Calculated properties

NbCrSi (P-62m), (10-10) surface, ending in Nb over Si; DFT (r2SCAN); half the trace of the surface stress tensor (tensile positive): 2.4 N/m